compound  symmetry  measured  functional  ΔHf [eV atom⁻¹]
NbI3  P63/mcm  -  HSE06 hybrid DFT  -0.66
Li2FeO3  C2/m  -  r2SCAN+U  -1.82
CdSiP2  I-42d  formation enthalpy -108.8 kJ/mol, or -0.2819 eV/atom  r2SCAN meta-GGA  -0.29
BaMn2Bi2  I4/mmm  -  r2SCAN+rVV10  -0.54
VF3  R-3c  formation enthalpy -1297 kJ/mol (298.15 K)  DFT (PBE)  -2.87
ZnS2O7  C2/c  -  r2SCAN meta-GGA  -1.43
Sm7Tl6Si2  Cmmm  -  r2SCAN meta-GGA  -0.57
NaPd2H5  Cmmm  -  r2SCAN meta-GGA  -0.16
ZrTe3  P21/m  -  r2SCAN+D4  -0.83
LiNiAl2  Cmcm  -  r2SCAN meta-GGA  -0.31
InF  Fm-3m  -  DFT (PBE)  -1.52
CsBa2Cl5  I4/mcm  -  r2SCAN+rVV10  -2.82